Calculated properties

When a (110) film of LaCoPdP2 (about 8 Å thick ({100} on the underlying tetragonal axes), with Ni for the outermost Co) is calculated with hybrid DFT (HSE06), the work function is 4.03 eV.